Cd2SeTe (P3m1) was studied in PBE, where its lattice constant a equals 4.532 Å, its unit-cell parameter c equals 7.419 Å, its density ρ equals 5.429 g/cm³, its average nearest-neighbour interatomic distance equals 2.734 Å, its minimum first-shell distance around Te equals 2.824 Å and its distance from Te to its farthest first-shell neighbor equals 2.868 Å.